Rh(hfac)* to Rh(CF3C(O)CC(CF3)O)* + H* on rhodium(100), hfac: hexafluoroacetylacetonate; optB88-vdW//rev-vdW-DF2 (remark: this method puts whole depositions too far uphill; a bond is so stretched that an adsorbate may be little more than its pieces; a ligand is bound by another atom than usual); reaction energy (each species adsorbed separately): -0.06 eV
NH2 adsorbed on Ir(111) already carrying 2.9 CH2CHCH2 adsorbates per square nanometre, A = 1.03 nm²; rev-vdW-DF2; net Bader charge on the adsorbate: -0.25 e; work function change on adsorption: -0.22 eV; highest harmonic wavenumber of the adsorbate: 3416 cm-1
Ga2O3 (space group C2/m), cleavage on the (010) plane, β-gallia-type structure, axes b < c < a, β = 104°, cut between atomic planes 1.52 Å apart, with Ga and O outermost on both sides; r²SCAN (remark: on a k-mesh that may miss the band edges); computed band gap (at a rigid opening of 1.4 Å): 0.53 eV; computed band gap (at a rigid opening of 1.9 Å): 0.18 eV; computed band gap (at a rigid opening of 2.6 Å): 0.07 eV; computed band gap (at a rigid opening of 3.6 Å): 0.06 eV
GaAlAs2 (space group P-4m2) in which Te replaces 3.12% of the As atoms (6.8×10²⁰ cm⁻³), ordered alloy phase, periodic dopants in the neutral charge state, undoped r2SCAN lattice vectors, spin-orbit effects omitted; HSE06 on r2SCAN geometries (remark: not checked against measurements); number of free electrons per dopant: 1; computed band gap of the undoped host: 1.825 eV
amorphous In-Ga-Zn oxide (In:Ga:Zn = 2:1:2), mean spectrum of 8 random O atoms, defect-free, quenched sample 6, 1 eV broadening, energy scale calibrated to ZnO's measured peak; r2SCAN with a full core hole (remark: such values missed their lab check; a learned potential made the glass); onset of the O K-edge absorption (where the cross-section reaches 0.25 Mb): 531.66 eV; centroid of the O K-edge absorption (over 528 to 548 eV): 538.51 eV; peak energy of the O K-edge absorption (the only peak): 534.3 eV
pre-reactive complex for the protonolysis reaction BCl3 + (CH3)3CNH2 → BCl2NHC(CH3)3 + HCl in the gas phase, S = 0; ωB97M-V//ωB97X-D3(BJ) (remark: not checked against measurements); enthalpy at 298 K relative to the separated reactants: -111.8 kJ/mol
amorphous In-Ga-O with In:Ga = 1:2, O atom (bonded to 1 In and 2 Ga; 2.48 Å from the defect) at an O vacancy with two H 3.5 and 4.1 Å away (charge 0; as two H on metals; the missing O was bonded to 1 In and 2 Ga; the metals nearest to the vacant site are Ga at 2.0 Å, In at 2.0 Å, Ga at 2.3 Å, In at 3.0 Å and In at 3.5 Å); r²SCAN (remark: not checked against measurements; a learned potential made the glass; with the core hole its sign may differ); initial-state O 1s binding-energy shift (relative to its element's mean in the defect-free film): 0.29 eV; initial-state O 1s binding-energy shift (relative to the same atom without the defect): 0.64 eV
H/4H-SiC(0001) at a coverage of one H on every surface Si site, etch step (*C)3Si• + BCl3(g) → (*C)3SiCl + BCl2(g) (the dangling bond taking Cl from BCl3), in-plane cell area of 0.98 nm²; HSE06-D3(BJ)//r2SCAN+rVV10 with a CCSD(T) cluster correction (remark: not checked against measurements; on the hexagonally stacked one of this polytype's two terraces); adsorption energy before reaction (negative if bound): -0.37 eV; reaction energy (from the separated reactants to the separated products): 0.10 eV; reaction energy (from the separated reactants to the adsorbed products, before desorption): -0.21 eV; desorption energy of the gaseous product: 0.31 eV
near-interface V_N–O defect in the Al2O3/Al0.25Ga0.75N(0001) stack, Ga-face Al0.25Ga0.75N(0001)/Al2O3, interface no. 1, 1.5 Å on the Al0.25Ga0.75N side; HSE06 (remark: one site in one model; this method missed its lab check); isotropic Ga-69 hyperfine coupling of the atom with the most spin (charge state 0): 2155.7 MHz
tantalum hemicarbide (space group P-3m1), vanadium diffusion via vacancies, occupying the Ta lattice site, associated with a missing Ta atom; RPBE on r2SCAN geometries (remark: not checked against measurements); solute-vacancy binding energy (positive if they attract): 0.10 eV
amorphous Ga-Zn-O with Ga:Zn = 1:2, O atom (bonded to 4 Zn at 1.90 to 2.01 Å), pristine, quenched model 5; HSE06 on r2SCAN geometries (remark: such values missed their lab check; a learned potential made the glass); quadrupole coupling C_Q of ¹⁷O: -1.38 MHz
INT1 for aqueous H3PO4/H3O⁺ cleavage of the Si-N bond in Si(NH2)F2-N(SiH3)2, a silicon nitride cluster model, 3 further explicit waters, etchant at 1 mol/L, its parts already together, associative path; at this point: adduct; ωB97M-V/SMD//B3LYP-D4; Si-N Wiberg bond order (bond to the leaving group): 0.79; intrinsic atomic orbital charge on the central Si: 1.91 e; intrinsic atomic orbital charge on the leaving N: -1.32 e; Si-O Wiberg bond order (new bond): 0.47
gas-phase insertion Pt(MeCp)(CH3)3 + SiHCl → Pt(SiHClCH3)(MeCp)(CH3)2; PW6B95-D3(BJ)//ωB97X-D3(BJ) (remark: the same calculation in ωB97M-V missed its lab check on activation energies); activation enthalpy at 298 K (from separated reactants, singlet path): -7.7 kJ/mol
monoclinic hafnium dioxide (space group P21/c), aluminum-copper pair (Al_Hf–Cu_i), charge +1, spin 1/2, about C1 symmetry, nucleus: Cu with 5 O at 1.90 to 2.30 Å, 1 Al at 2.49 Å and 1 Hf at 2.69 Å, part of the defect and with the most spin; r2SCAN on HSE06 geometries (remark: transition-metal guests' couplings missed their lab check; the orbital term is left out, and may be large); axial ⁶³Cu hyperfine coupling b (A∥ = a + 2b): -232 MHz
carbon on oxygen's site with extra hydrogen near the interface of amorphous SiO2 on amorphous InGaZnO4, model 2, z = 6.6 Å into amorphous InGaZnO4, with z = 0 at interface 1; r²SCAN (remark: one site in one model; one charge is only metastable; the glass itself may hold the carrier; the passivant doesn't stay bonded at the defect; includes a wider rearrangement of the stack; the same calculation in HSE06 missed its lab check); transition level above valence band of amorphous InGaZnO4 (+1/0): 1.66 eV
fluorinated rutile TiO2(110) (5.2 terminal F/nm², 5.2 bridging F/nm²), etch step *TiF + HCl(g) → *TiF-Cl + H (on 1 O) (HCl splitting its H-Cl bond), cell area 1.15 nm²; r2SCAN+rVV10 (remark: not checked against measurements; sensitive to the slab's thickness; the surface is metastable, as it has a lower form); activation barrier (from the adsorbed state): 1.52 eV; transition-state energy (relative to the separated reactants): 1.30 eV; reverse barrier: 0.22 eV; overall barrier (largest rise from any state to a later one): 1.52 eV
a-HfO2-coated a-In3GaZn2O8, N on O's site with added H (charge +5; spin moment 1 μB; 1.8 Å into the amorphous In3GaZn2O8 from the interface; nearest its centre are O at 1.7 Å, H at 1.8 Å and N at 1.8 Å) in a stack; PBEsol on HSE06 geometries (remark: atoms' shifts narrowly missed their lab check; one small model of the interface; includes a wider rearrangement of the stack; atoms move off their sites); initial-state O 1s binding-energy shift caused by the defect (one atom 1.7 Å from the defect's centre): 1.14 eV; initial-state In 3d binding-energy shift caused by the defect (one atom 1.9 Å from the defect's centre): 0.84 eV; initial-state Zn 2p binding-energy shift caused by the defect (one atom 2.0 Å from the defect's centre): 1.10 eV; initial-state O 1s binding-energy shift caused by the defect (one atom 2.2 Å from the defect's centre): 2.73 eV; initial-state O 1s binding-energy shift caused by the defect (one atom 2.3 Å from the defect's centre): 0.70 eV; initial-state O 1s binding-energy shift caused by the defect (one atom 2.4 Å from the defect's centre): 1.65 eV
equilibrium [Bi(H2O)8]³⁺ + C10H12N2O8⁴⁻ ⇌ [Bi(C10H12N2O8)(H2O)2]⁻ + 6 H2O in aqueous solution, ligand, in any protonation state: ethylenediaminetetraacetate; ωB97M-V/SMD//B3LYP-D4 with no outer waters (remark: this method missed its lab check; the method's mean absolute error on like measurements is 9.3 log units); log10 of the binding constant at 25 °C: 58.0; standard Gibbs energy of reaction at 25 °C: -330.8 kJ/mol
amorphous In-Ga-Zn-O (In:Ga:Zn = 3:1:1), O atom (bonded to 4 In; 3.88 Å from the defect) at an O vacancy (charge +2; the missing O was bonded to 1 In, 1 Ga and 1 Zn; nearest metals In at 2.1 Å, Ga at 2.1 Å, Zn at 2.4 Å, In at 3.2 Å and Ga at 3.3 Å); r²SCAN (remark: such values missed their lab check; a learned potential made the glass; the sign means little, as η is near 1); quadrupole coupling C_Q of ¹⁷O: -3.42 MHz; field-gradient asymmetry η: 0.99
rhombohedral perovskite lanthanum aluminum oxide, hafnium-vacancy pair (Hf_Al–V_La), charge state -2; r²SCAN (remark: such values missed their lab check); initial-state O 1s binding-energy shift from the perfect crystal (one atom 1.7 Å from the defect's centre): -0.13 eV; initial-state O 1s binding-energy shift from the perfect crystal (one atom 1.8 Å from the defect's centre): -0.01 eV; initial-state O 1s binding-energy shift from the perfect crystal (one atom 2.0 Å from the defect's centre): 0.12 eV; initial-state O 1s binding-energy shift from the perfect crystal (one atom 3.1 Å from the defect's centre): -0.59 eV; initial-state O 1s binding-energy shift from the perfect crystal (mean over 2 atoms 3.2 Å from the defect's centre, the lower in value of 2 sorts there): -0.42 eV; initial-state O 1s binding-energy shift from the perfect crystal (one atom 3.2 Å from the defect's centre, the higher in value of 2 sorts there): 0.04 eV
HfZrO4 (space group Pc), La on Hf's site next to W on Hf's site, polar orthorhombic phase, Hf and Zr in alternate (001) planes, charge -2, spin 3/2, about C1 symmetry; PBEsol on HSE06 geometries; net spin on all the Hf atoms: 0.05 electrons; net spin on all the La atoms: 0.01 electrons; net spin on all the O atoms: 0.71 electrons; net spin on all the W atoms: 1.97 electrons; net spin on all the Zr atoms: 0.26 electrons
Si(111) surface with each topmost Si atom capped by one CH3, surface Si atom (bonded to 3 Si, and to C of the adsorbate; 1.9 Å below the adsorbate-free surface's top heavy atom) beside reacted C2H4 (turned into C3H7 (with CH3 from the slab, on Si)), surface coverage 0.87 nm⁻²; PBEsol ΔSCF on r2SCAN+rVV10 geometries (remark: other products may be lower); core-level Si 2p3/2 binding energy (from the vacuum level of the adsorbate-free surface, calibrated to one measured line): 103.40 eV; core-level Si 2p3/2 binding-energy shift (relative to the substrate's own line): 0.20 eV
I/WSi2(112) (tetragonal, Si termination, Cl precoverage 4.8 nm⁻²), A = 1.24 nm²; rev-vdW-DF2 (remark: the surface itself rearranges; the layer rearranges into a higher form than its reference, and a lower one may exist); net Bader charge on the adsorbate: -0.41 e; work function change on adsorption: -0.24 eV; highest harmonic wavenumber of the adsorbate: 139 cm-1
Rh substituting for one Ti atom 4.2 Å below the (100) surface of TiN; rev-vdW-DF2 (remark: this method missed its lab check on pure metals); substitution energy (Rh taken from solid Rh, Ti returned to solid Ti): 5.79 eV
interstitial Ag atom in the vicinity of the a-Al2O3/a-InGaZn4O7 interface, 0.1 Å into the amorphous InGaZn4O7 from interface 1, bonded to 4 O at charge +3, bonded to 4 O + 1 Zn at charge +1, Fermi level at the VBM of amorphous InGaZn4O7, against fcc Ag; HISS (remark: one site in one model; not converged with the cell's size; its depth differs with its charge; a hybrid's energy for a metal is a doubtful reference; not checked against measurements); formation energy (charge +3): -3.23 eV; formation energy (charge +2): -2.36 eV
IGZO (space group P2/m), substitutional rhodium impurity at the gallium site (Rh_Ga), Ga and Zn ordered in rows, charge 0, spin 1, about Cs symmetry, nucleus: In with 6 O at 2.16 to 2.24 Å, 3.67 Å from the atom with the most spin; HSE06 (remark: the isotropic part lacks core polarization); principal ¹¹⁵In hyperfine value (smallest in size): 1.77 MHz; principal ¹¹⁵In hyperfine value (middle in size): 1.90 MHz; principal ¹¹⁵In hyperfine value (largest in size): 3.18 MHz
gallium(III) phosphide, oxygen-silicon pair (O_P–Si_Ga), charge +1, spin 1/2, about Cs symmetry, nucleus: Si with 1 O at 1.64 Å and 3 P at 2.27 to 2.34 Å, part of the defect, 3.9 Å from the atom with the most spin; DD-PBE0 on HSE06 geometries (remark: this charge is never the stable one); net spin on the atom (in its Voronoi cell): 0.022 electrons
SrZrO3-based perovskite alloy with 1 Ta on the Zr sublattice and 1 N on the O sublattice per 8 formula units, zero-stress geometry in P1, lowest-energy atomic arrangement found, axes chosen so that a_pc ≤ b_pc ≤ c_pc; PBEsol on r2SCAN+rVV10 geometries (remark: not checked against measurements); mean Born effective charge of Ta along a: 6.48 e; mean Born effective charge of Ta along b: 6.41 e; mean Born effective charge of Ta along c: 7.39 e; mean Born effective charge of O along a: -2.88 e; mean Born effective charge of O along b: -2.89 e; mean Born effective charge of O along c: -2.79 e
pristine (001) facet of monoclinic-phase ZrO2, etch step (*Cl)3(*O)(*OH)ZrCl → the surface without it + ZrCl4(g) (ZrCl4 leaving; once the site has reacted with 4 HCl), in-plane cell area of 1.07 nm²; HSE06-D3(BJ)//r2SCAN+rVV10 (remark: not checked against measurements; the surface is metastable, as it has a lower form); reaction energy (to the separated products): 3.03 eV
Al3Os2 (space group I4/mmm), freestanding 1.76-nm-thick (110)-oriented thin film, thickness of 8 atomic planes; RPBE on rescaled r2SCAN geometries (remark: this method missed its lab check on elements' work functions); work function: 4.69 eV
Si–H bond of the SiGe model cluster SiH(GeH3)2–H oxidized by aqueous H2O2 in the presence of HF, 3 additional explicit water molecules, 1 M preassociated etchant, stepwise oxidation; r2SCAN-D4/SMD//B3LYP-D4 (remark: this method missed its lab check); Gibbs energy barrier at 25 °C (largest rise from the reactants or any minimum reached first): 129.7 kJ/mol; log10 of the Eyring rate per bond in s⁻¹ (25 °C, 1 mol/L of preassociated etchant): -9.9
substitutional fluorine impurity (F_O) in amorphous In-Ga-Zn-O of composition In:Ga:Zn = 1:1:4, averaged across sites; DD-PBE0 (remark: a learned potential made the glass; not checked against measurements; a lower hop is often missed; one hop doesn't show how mobile it is); lowest single-hop barrier (charge +1, F moves to another place): 1.51 eV